Simulation summary

Within transition-state theory on rev-vdW-DF2//r2SCAN+rVV10, the reaction O-H* + WCl6 → O-WCl5* + HCl (first ligand exchange) on (101) surface of α-cristobalite SiO2 with 4.9 Q³ silanols per nm² (periodic cell with a 1.63 nm² cross section) (remark: r2SCAN+rVV10 missed its lab check on barriers; a lower path may exist) is found to have a log10 of the reaction rate per free site (s⁻¹) from the gas phase at 1 Torr and 100 °C of -5.6, a log10 of the reaction rate per free site (s⁻¹) from the gas phase at 1 Torr and 200 °C of -4.4, a log10 of the reaction rate per free site (s⁻¹) from the gas phase at 1 Torr and 300 °C of -3.6, a log10 of the reaction rate per free site (s⁻¹) from the gas phase at 1 Torr and 400 °C of -2.9, a log_10 k(100 °C) for barrier crossing by the adsorbed reactant (k in s⁻¹) of 0.5 and a log_10 k(200 °C) for barrier crossing by the adsorbed reactant (k in s⁻¹) of 2.8.